Computed values

Crystal & Symmetry & System & Method & Remark & Result \\
\hline
orthorhombic Hf0.5Zr0.5O2(100)/amorphous SiO2 stack & - & O atom (bonded to 1 Si at 1.63 Å, 1 Zr at 2.05 Å and 1 Hf at 2.77 Å; 4.1 Å from the defect's centre; at the interface) at an O vacancy with added 2 H (charge 0; 0.3 Å into the amorphous SiO2 from the interface) in a stack & PBEsol ΔSCF on HSE06 geometries & atoms' shifts narrowly missed their lab check; one small model of the interface; the alloy is an ordered stand-in; atoms move off their sites & ΔBE (O 1s, same atom, with defect minus without) -0.04 eV; contribution of initial-state effects to the oxygen 1s XPS shift compared with the same atom without the defect 0.00 eV; screening part of the defect-induced O 1s core-level shift (same atom, with vs. without the defect) -0.04 eV \\
non-crystalline In–Ga–Zn oxide with [In]:[Ga]:[Zn] = 3:2:1 & - & O atom (neighbours Ga at 1.82 Å (which has 4 O), In at 2.11 Å (6 O), In at 2.22 Å (6 O)), undefected host, quenched structure no. 7 & LAK ΔSCF on r2SCAN geometries & not checked against measurements; a learned potential made the glass & O 1s chemical shift in binding energy, referenced to the average of all O sites in the defect-free film 0.15 eV \\
non-crystalline In–Ga–Zn oxide with [In]:[Ga]:[Zn] = 1:3:6 & - & O atom (neighbours Zn at 1.94 Å (which has 4 O), Zn at 1.96 Å (4 O), Zn at 1.97 Å (4 O), In at 2.36 Å (6 O)), undefected host, quenched structure no. 8 & r2SCAN ΔSCF & not checked against measurements; a learned potential made the glass & O 1s chemical shift in binding energy, referenced to the average of all O sites in the defect-free film -0.41 eV \\
gallium zinc oxide (amorphous, 5 Ga per 1 Zn) & - & O atom (neighbours Ga at 1.81 Å (which has 4 O), Ga at 1.82 Å (4 O), Zn at 2.07 Å (4 O); 3.41 Å from the defect) at an O vacancy (charge 0; the missing O was bonded to 2 Ga and 1 Zn; nearest metals Ga at 1.2 Å, Ga at 1.6 Å, Zn at 2.5 Å, Ga at 3.1 Å and Ga at 3.3 Å) & r2SCAN ΔSCF & not checked against measurements; a learned potential made the glass & O 1s chemical shift in binding energy, referenced to the average of all O sites in the defect-free film -0.35 eV \\
quartz (SiO2) & P3221, no. 154 & B-on-Si substitution paired with a K interstitial defect (B_Si–K_i), charge 0, atom: O with 1 B at 1.50 Å, 1 Si at 1.60 Å and 1 K at 2.47 Å, 1.5 Å from the defect & PBEsol ΔSCF on r2SCAN geometries & such values missed their lab check & binding-energy shift of the O 1s photoemission peak from its position in the defect-free material -1.00 eV \\
non-crystalline In–Ga–Zn oxide with [In]:[Ga]:[Zn] = 2:1:2 & - & random atom, undefected & r2SCAN ΔSCF & not checked against measurements; a learned potential made the glass & mean O 1s binding energy of 56 sites minus that of all O atoms in the defect-free film -0.05 eV; O 1s core-level binding energy shift relative to the O average in the defect-free film (minimum over 56 sites) -0.74 eV; XPS binding-energy shift of O 1s from the oxygen average in the defect-free film (highest value among 56 sites) 0.78 eV; O 1s ΔBE spread (1σ over 56 sites) 0.39 eV; mean core-level binding-energy shift ΔEB of O 1s (5 sites bonded to 2 Ga and 1 Zn, zero at the O average of the defect-free film) 0.28 eV \\
(2×2)-O_hcp/Ru(0001) at θ_O = 0.25 & - & O atom (bonded to C, and to Ru of the surface; one of 3 alike) of intact adsorbed Co(CO)3(NO), areal coverage of 0.99 per square nanometer & RPBE ΔSCF on r2SCAN+rVV10 geometries & not checked against measurements & O 1s binding energy shift relative to O bonded to C in gas-phase Co(CO)3(NO) (work function of the adsorbate-free surface added) -3.85 eV \\
GeO2 film on the Ge(111) substrate & - & O atom (bonded to 2 Ge at 1.73 to 1.79 Å with an angle of 136°; 3.6 Å from the defect's centre; 0.5 Å into the amorphous GeO2 from the interface) at a Ge dangling bond (backed by three Ge) (charge 0; spin moment 1 μB; 1.0 Å into the Ge from the interface) in a stack & PBEsol ΔSCF on HSE06 geometries & atoms' shifts narrowly missed their lab check; one small model of the interface; the mean of any spin-split line & O 1s core-level shift with respect to the mean binding energy in the interior of a-GeO2 without the defect -0.90 eV \\